formula	space group	case	method	remark	isotropic HFCC of ²⁹Si [MHz]	b(²⁹Si) (A∥ = a + 2b) [MHz]
alpha-quartz silica	P3₂21, #154	Feᵢ center, charge +1, spin 3/2, about C2 symmetry, nucleus: Si with 4 O at 1.59 to 1.65 Å, 2.73 Å from the atom with the most spin	PBEsol on HSE06 geometries	the isotropic part lacks core polarization	2.61	-0.71
silicon (Si)	-	C(Si)-N(Si), charge 0, spin 1/2, about C3v symmetry, nucleus: Si with 4 Si at 2.35 to 2.36 Å, 4.03 Å from the atom with the most spin, mean of 3 alike	r2SCAN on HSE06 geometries	sensitive to the k-mesh; the isotropic part lacks core polarization	4.50	-0.66
beta-Si3N4	P63/m	P on Si's site, charge 0, spin 1/2, about C1 symmetry, nucleus: Si with 4 N at 1.72 to 1.74 Å, 3.15 Å from the atom with the most spin	HSE06 hybrid DFT	this charge is never the stable one; the isotropic part lacks core polarization	-130	-8.11
Si2N2O	Cmc21	N on O's site next to a vacancy of O, charge 0, spin 1/2, about Cs symmetry, nucleus: Si with 1 O at 1.62 Å and 3 N at 1.72 to 1.73 Å, 3.85 Å from the atom with the most spin, mean of 2 alike	PBEsol on HSE06 geometries	the isotropic part lacks core polarization	1.69	-0.32